Simulation summary

According to PBEsol, Zn2Pd6B [Fm-3m] (remark: without LO-TO splitting) has an ω_max(Γ) of 623 cm-1.